Calculated properties

Formula	System	Theory	Remark	Reactant adsorption energy (negative if bound) [eV]	Product energy referenced to the separated reactants [eV]
stepped 4H-SiC(0001) surface with bilayer steps, H-terminated except at the reaction site	reaction N2(g) → N2* (addition to dangling bonds; one N atom bonds to each site) at an atom of a step's edge and a top atom bonded to it (bare C and bare Si), 2.62 nm² cell	ωB97M-V//r2SCAN+rVV10	not checked against measurements	-0.26	1.09
clean Si(001)-2×1, strained by −3.0% in its plane	reaction SiH2Cl2(g) → SiHCl2* + H* (dissociative adsorption) at the two atoms of one dimer (bare Si and bare Si), 2.22 nm² cell	RPBE//r2SCAN+rVV10	not checked against measurements	0.18	-1.56